{"compound": "In dangling bond (back-bonded to two P and one O) near the HfO₂/In-terminated InP(001) interface", "system": "in the InP layer, 1.0 Å from its lower cation-terminated (001) boundary with HfO₂ (interface 2)", "method": "HSE06 hybrid DFT", "remark": "one site in one model; one charge is only metastable; the carrier is trapped on other atoms nearby; a charge may be bound only by the small cell; this method failed its lab check on Si and SiC", "vertical level above valence band of InP (charge 0 to +1) [eV]": 1.38, "relaxation energy after the vertical transition (charge 0 to +1) [eV]": 0.50, "mass-weighted displacement ΔQ between the charge states (+1/0) [amu^½ Å]": 5.3}
{"compound": "In vacancy close to the interface between Al₂O₃ and the In-terminated InP(001) surface", "system": "d = 6.5 Å from interface 1 on the InP side, upper InP (001) face with cation termination contacting Al₂O₃, 4×P coordination", "method": "HSE06 hybrid DFT", "remark": "one site in one model; a metastable level; the defect moves or rebonds away from this site; not converged with the cell's size; this method missed its lab check; includes rebonding", "vertical level above valence band of InP (charge +1 to 0) [eV]": 1.75, "relaxation energy after the vertical transition (charge +1 to 0) [eV]": 0.44, "vertical level above valence band of InP (charge 0 to +1) [eV]": 0.89, "relaxation energy after the vertical transition (charge 0 to +1) [eV]": 0.42, "mass-weighted displacement ΔQ between the charge states (+1/0) [amu^½ Å]": 28.3}